First-principles data

r²SCAN+rVV10 gives amorphous Al$_{2}$O$_{3}$-SiO$_{2}$-Y$_{2}$O$_{3}$-La$_{2}$O$_{3}$ (molar ratio 42.5:33.3:12.5:11.7) (remark: a learned potential made the glass; this method failed its lab check; its conductivities tend to be low) an AF thermal conductivity at 100 K of 0.416 W/m·K, an AF thermal conductivity at 150 K of 0.602 W/m·K, an AF thermal conductivity at 200 K of 0.737 W/m·K, an AF thermal conductivity at 250 K of 0.835 W/m·K, an AF thermal conductivity at 400 K of 0.996 W/m·K and an AF thermal conductivity at 500 K of 1.05 W/m·K.

r²SCAN+rVV10 predicts that amorphous Ge$_{44}$Se$_{29}$Sb$_{14}$Te$_{13}$ (remark: a learned potential made the glass; this method failed its lab check; its conductivities tend to be low) has an AF thermal conductivity at 100 K of 0.165 W/m·K, an AF thermal conductivity at 150 K of 0.174 W/m·K, an AF thermal conductivity at 200 K of 0.178 W/m·K, an AF thermal conductivity at 250 K of 0.180 W/m·K, an AF thermal conductivity at 400 K of 0.182 W/m·K and an AF thermal conductivity at 500 K of 0.183 W/m·K.

r²SCAN+rVV10 gives amorphous Te$_{44}$Sb$_{39}$Ge$_{17}$ (remark: a learned potential made the glass; this method failed its lab check; its conductivities tend to be low) an AF thermal conductivity at 600 K of 0.155 W/m·K.

r²SCAN+rVV10 gives amorphous ZrO$_{2}$-SiO$_{2}$ (30 mol% SiO$_{2}$, balance ZrO$_{2}$) (remark: a learned potential made the glass; this method failed its lab check; its conductivities tend to be low) an AF thermal conductivity at 100 K of 0.434 W/m·K, an AF thermal conductivity at 150 K of 0.607 W/m·K, an AF thermal conductivity at 200 K of 0.730 W/m·K, an AF thermal conductivity at 250 K of 0.817 W/m·K, an AF thermal conductivity at 400 K of 0.960 W/m·K and an AF thermal conductivity at 500 K of 1.01 W/m·K.

r²SCAN+rVV10 gives amorphous Al$_{2}$O$_{3}$-SiO$_{2}$-Y$_{2}$O$_{3}$ (molar ratio 38.5:46.2:15.4) (remark: a learned potential made the glass; this method failed its lab check; its conductivities tend to be low) an AF thermal conductivity at 600 K of 1.12 W/m·K.

r²SCAN+rVV10 predicts that amorphous In87W13 oxide (remark: a learned potential made the glass; this method failed its lab check; its conductivities tend to be low) has an AF thermal conductivity at 600 K of 0.839 W/m·K.

r²SCAN+rVV10 gives amorphous Ge$_{22.22}$Sb$_{22.22}$Se$_{55.56}$ (remark: a learned potential made the glass; this method failed its lab check; its conductivities tend to be low) an AF thermal conductivity at 100 K of 0.148 W/m·K, an AF thermal conductivity at 150 K of 0.157 W/m·K, an AF thermal conductivity at 200 K of 0.161 W/m·K, an AF thermal conductivity at 250 K of 0.163 W/m·K, an AF thermal conductivity at 400 K of 0.166 W/m·K and an AF thermal conductivity at 500 K of 0.166 W/m·K.

r²SCAN+rVV10 gives amorphous Zn57Mg20Ga14Al9 oxide (remark: a learned potential made the glass; this method failed its lab check; its conductivities tend to be low) an AF thermal conductivity at 100 K of 0.466 W/m·K, an AF thermal conductivity at 150 K of 0.617 W/m·K, an AF thermal conductivity at 200 K of 0.718 W/m·K, an AF thermal conductivity at 250 K of 0.787 W/m·K, an AF thermal conductivity at 400 K of 0.892 W/m·K and an AF thermal conductivity at 500 K of 0.924 W/m·K.

r²SCAN+rVV10 gives amorphous Si$_{0.73}$C$_{0.14}$H$_{0.13}$ (ρ = 2.281 g/cm³) (remark: a learned potential made the glass; this method failed its lab check; its conductivities tend to be low) an AF thermal conductivity at 100 K of 0.372 W/m·K, an AF thermal conductivity at 150 K of 0.506 W/m·K, an AF thermal conductivity at 200 K of 0.587 W/m·K, an AF thermal conductivity at 250 K of 0.637 W/m·K, an AF thermal conductivity at 400 K of 0.705 W/m·K and an AF thermal conductivity at 500 K of 0.723 W/m·K.

r²SCAN+rVV10 gives amorphous Al$_{2}$O$_{3}$-HfO$_{2}$-Y$_{2}$O$_{3}$ (molar ratio 30.9:52.9:16.2) (remark: a learned potential made the glass; this method failed its lab check; its conductivities tend to be low) an AF thermal conductivity at 600 K of 1.05 W/m·K.

r²SCAN+rVV10 predicts that amorphous HfO$_{2}$-TiO$_{2}$-La$_{2}$O$_{3}$ (molar ratio 63.3:25.6:11.1) (remark: a learned potential made the glass; this method failed its lab check; its conductivities tend to be low) has an AF thermal conductivity at 600 K of 0.947 W/m·K.

r²SCAN+rVV10 gives amorphous Sb19Ge18Te63 (remark: a learned potential made the glass; this method failed its lab check; its conductivities tend to be low) an AF thermal conductivity at 100 K of 0.143 W/m·K, an AF thermal conductivity at 150 K of 0.148 W/m·K, an AF thermal conductivity at 200 K of 0.151 W/m·K, an AF thermal conductivity at 250 K of 0.152 W/m·K, an AF thermal conductivity at 400 K of 0.153 W/m·K and an AF thermal conductivity at 500 K of 0.153 W/m·K.

r²SCAN+rVV10 predicts that amorphous Ta$_{2}$O$_{5}$-BaO-TiO$_{2}$-ZrO$_{2}$ (molar ratio 35.1:25.7:23:16.2) (remark: a learned potential made the glass; this method failed its lab check; its conductivities tend to be low) has an AF thermal conductivity at 600 K of 0.759 W/m·K.

r²SCAN+rVV10 gives amorphous As5Te80Se15 (remark: a learned potential made the glass; this method failed its lab check; its conductivities tend to be low) an AF thermal conductivity at 100 K of 0.136 W/m·K, an AF thermal conductivity at 150 K of 0.140 W/m·K, an AF thermal conductivity at 200 K of 0.142 W/m·K, an AF thermal conductivity at 250 K of 0.143 W/m·K, an AF thermal conductivity at 400 K of 0.144 W/m·K and an AF thermal conductivity at 500 K of 0.144 W/m·K.

r²SCAN+rVV10 gives amorphous In$_{0.92}$W$_{0.08}$O$_{1.62}$ (remark: a learned potential made the glass; this method failed its lab check; its conductivities tend to be low) an AF thermal conductivity at 100 K of 0.441 W/m·K, an AF thermal conductivity at 150 K of 0.579 W/m·K, an AF thermal conductivity at 200 K of 0.673 W/m·K, an AF thermal conductivity at 250 K of 0.737 W/m·K, an AF thermal conductivity at 400 K of 0.835 W/m·K and an AF thermal conductivity at 500 K of 0.863 W/m·K.

r²SCAN+rVV10 predicts that amorphous Ge$_{48}$S$_{25}$Se$_{16}$In$_{11}$ (remark: a learned potential made the glass; this method failed its lab check; its conductivities tend to be low) has an AF thermal conductivity at 600 K of 0.255 W/m·K.

r²SCAN+rVV10 predicts that amorphous In70Ge24Zr6 oxide (remark: a learned potential made the glass; this method failed its lab check; its conductivities tend to be low) has an AF thermal conductivity at 600 K of 0.827 W/m·K.

r²SCAN+rVV10 gives amorphous SiO$_{2}$/Al$_{2}$O$_{3}$-doped TeO$_{2}$ (10.4 mol% SiO$_{2}$ and 3.6 mol% Al$_{2}$O$_{3}$) (remark: a learned potential made the glass; this method failed its lab check; its conductivities tend to be low) an AF thermal conductivity at 100 K of 0.307 W/m·K, an AF thermal conductivity at 150 K of 0.394 W/m·K, an AF thermal conductivity at 200 K of 0.454 W/m·K, an AF thermal conductivity at 250 K of 0.497 W/m·K, an AF thermal conductivity at 400 K of 0.566 W/m·K and an AF thermal conductivity at 500 K of 0.589 W/m·K.

r²SCAN+rVV10 predicts that amorphous Se$_{65}$Ge$_{30}$As$_{5}$ (remark: a learned potential made the glass; this method failed its lab check; its conductivities tend to be low) has an AF thermal conductivity at 600 K of 0.159 W/m·K.

r²SCAN+rVV10 gives amorphous HfO$_{2}$-Al$_{2}$O$_{3}$-Ta$_{2}$O$_{5}$ (molar ratio 66.7:24.7:8.7) (remark: a learned potential made the glass; this method failed its lab check; its conductivities tend to be low) an AF thermal conductivity at 100 K of 0.379 W/m·K, an AF thermal conductivity at 150 K of 0.545 W/m·K, an AF thermal conductivity at 200 K of 0.677 W/m·K, an AF thermal conductivity at 250 K of 0.777 W/m·K, an AF thermal conductivity at 400 K of 0.946 W/m·K and an AF thermal conductivity at 500 K of 1.00 W/m·K.

r²SCAN+rVV10 predicts that amorphous Ta$_{2}$O$_{5}$-SiO$_{2}$ (molar ratio 47.1:52.9) (remark: a learned potential made the glass; this method failed its lab check; its conductivities tend to be low) has an AF thermal conductivity at 600 K of 0.722 W/m·K.

r²SCAN+rVV10 predicts that an amorphous solid of 66.7% C, 33.3% H by atoms, at 1.8 g/cm³ (remark: a learned potential made the glass; this method failed its lab check; its conductivities tend to be low) has an AF thermal conductivity at 600 K of 1.54 W/m·K.

r²SCAN+rVV10 predicts that amorphous ZrO$_{2}$-Ta$_{2}$O$_{5}$-Nb$_{2}$O$_{5}$ (molar ratio 66.7:18.7:14.7) (remark: a learned potential made the glass; this method failed its lab check; its conductivities tend to be low) has an AF thermal conductivity at 100 K of 0.413 W/m·K, an AF thermal conductivity at 150 K of 0.576 W/m·K, an AF thermal conductivity at 200 K of 0.697 W/m·K, an AF thermal conductivity at 250 K of 0.784 W/m·K, an AF thermal conductivity at 400 K of 0.931 W/m·K and an AF thermal conductivity at 500 K of 0.978 W/m·K.

r²SCAN+rVV10 gives amorphous Ta$_{2}$O$_{5}$-Bi$_{2}$O$_{3}$-Al$_{2}$O$_{3}$-WO$_{3}$ (molar ratio 63.2:19.8:5.7:11.3) (remark: a learned potential made the glass; this method failed its lab check; its conductivities tend to be low) an AF thermal conductivity at 600 K of 0.724 W/m·K.